First-principles data

At the r2SCAN+rVV10 level, the etch step (*Ge)2(*GeI)GeI + HCl(g) → (*Ge)2GeICl + *GeHI (HCl breaking the Ge-Ge dimer bond) on Ge(100)-(2×1):I with one I per dimer atom (lateral cell size: 1.28 nm²) (remark: this method missed its lab check on barriers) shows an activation barrier (from the adsorbed state) of 2.23 eV, a transition-state energy (relative to the separated reactants) of 2.03 eV and a reverse barrier of 0.99 eV.